Calculated properties

formula  symmetry  case  experiment  method  remark  result
tetragonal Ir4 La2 Si3 V1  P4̄m2  point defect Irᵢ[0], periodic cell with 30 atoms  -  DFT-HSE06  -  average DOS within approximately ±0.4 eV of the Fermi level 0.363 states/eV per atom; spin polarization ratio near the Fermi energy 0.51 %; largest single-site spin moment (m_max) 1.452 μB
rhombohedral Ta1 Te8 Zr3  R3̄m  -  -  r2SCAN+D3(BJ)  -  average DOS within approximately ±0.4 eV of the Fermi level 0.400 states/eV per atom
tetragonal C1 Mg1 Sc1 Zr2  P4/mmm  -  -  DFT-HSE06  -  average DOS within approximately ±0.4 eV of the Fermi level 0.409 states/eV per atom
rhombohedral Hf1 N7 Ti2 Zr4  R3m  point defect C_{N} (site 2 of 7), 4.76% C doping  -  SOGGA11  -  average DOS within approximately ±0.4 eV of the Fermi level 0.356 states/eV per atom
tetragonal Sn1 Ti1 V2  P4₂/mmc  point defect Vac_{Ti}[0], periodic cell with 32 atoms  -  DFT-HSE06  -  average DOS within approximately ±0.4 eV of the Fermi level 0.810 states/eV per atom
tetragonal Si1 Zr2  I4/mcm  -  -  optB86b-vdW  -  average DOS within approximately ±0.4 eV of the Fermi level 0.601 states/eV per atom
tetragonal Mg5 Zn4  I4/mmm  point defect In_{Zn}, 1 in every 12 substituted  -  DFT-r2SCAN  -  average DOS within approximately ±0.4 eV of the Fermi level 0.322 states/eV per atom
rhombohedral Pt3 Rh1 Sb8  R3̄  point defect V_{Pt}[0], periodic cell with 24 atoms  -  DFT-r2SCAN  -  average DOS within approximately ±0.4 eV of the Fermi level 0.389 states/eV per atom
antiperovskite Cr₃GaN  -  point defect O_{N}, 1 in every 8 substituted  -  DFT-HSE06  -  average DOS within approximately ±0.4 eV of the Fermi level 0.581 states/eV per atom
Y3Rh2AuIn3  P31m  neutral In-on-Rh antisite, 27-atom cell  -  SCAN+rVV10  -  average DOS within approximately ±0.4 eV of the Fermi level 0.555 states/eV per atom
Th3P4-type La₃Te₄  -  point defect Arᵢ[0], periodic cell with 28 atoms  -  r2SCAN+SOC  -  average DOS within approximately ±0.4 eV of the Fermi level 0.656 states/eV per atom
tetragonal Al1 Mg2 Rh2  P4/mbm  point defect Pb_{Mg}, 1 in every 12 substituted  -  SOGGA  -  average DOS within approximately ±0.4 eV of the Fermi level 0.317 states/eV per atom
triclinic C6 Nb2 Ta3 Ti1  P1  -  -  DFT-r2SCAN  -  average DOS within approximately ±0.4 eV of the Fermi level 0.317 states/eV per atom
cubic Cu7 In1  Fm3̄m  point defect Li_{Cu} (next to 10 Cu and 2 In), 1 in every 28 substituted  -  DFT-HSE06  -  average DOS within approximately ±0.4 eV of the Fermi level 0.188 states/eV per atom
trigonal Mo3 S7 Se1 Ta1  P3m1  point defect Br_{S} (site 3 of 7), 1 in every 28 substituted  -  DFT (LDA)  -  average DOS within approximately ±0.4 eV of the Fermi level 0.137 states/eV per atom
cubic Ga1 N1 Y3  Pm3̄m  point defect V_{Ga}[0], periodic cell with 40 atoms  -  DFT-PBEsol  -  average DOS within approximately ±0.4 eV of the Fermi level 0.575 states/eV per atom
rhombohedral Be17 Ta2  R3̄m  point defect V_{Be}[0] (10-fold site), periodic cell with 38 atoms  -  WC  -  average DOS within approximately ±0.4 eV of the Fermi level 0.194 states/eV per atom
cubic La6 N1 O1 Sn2  Fm3̄m  point defect P_{N}, 1 in every 4 substituted  -  WC  -  average DOS within approximately ±0.4 eV of the Fermi level 0.778 states/eV per atom
tetragonal Hf5 Te4  I4/m  point defect W_{Hf} (13-fold site), 1 in every 15 substituted  -  DFT-PBEsol  -  average DOS within approximately ±0.4 eV of the Fermi level 0.505 states/eV per atom
orthorhombic B1 N2 Ti4  Cmcm  point defect Se_{B}, 1 in every 6 substituted  -  DFT-r2SCAN  -  average DOS within approximately ±0.4 eV of the Fermi level 0.413 states/eV per atom
MgLa4Cu  P4/mmm  -  -  DFT-r2SCAN  -  average DOS within approximately ±0.4 eV of the Fermi level 1.242 states/eV per atom
cubic Fe4 Ti1 Zn1  F4̄3m  point defect Mg_{Zn}, 1 in every 4 substituted  -  r2SCAN+rVV10  doubtful  average DOS within approximately ±0.4 eV of the Fermi level 0.767 states/eV per atom; spin polarization ratio near the Fermi energy -44.37 %; net spin magnetization integrated over the cell 30.19 μB; largest single-site spin moment (m_max) 2.461 μB
Heusler Co₂MnGa  -  -  ordered moment 3 μB (L21, for Mn)  r2SCAN-L  -  average DOS within approximately ±0.4 eV of the Fermi level 0.730 states/eV per atom; spin polarization ratio near the Fermi energy 39.13 %; largest single-site spin moment (m_max) 2.802 μB
Co2HfSi2  I4/mmm  Na substituting for Hf, 1 in 5  -  DFT (LDA)  -  average DOS within approximately ±0.4 eV of the Fermi level 0.538 states/eV per atom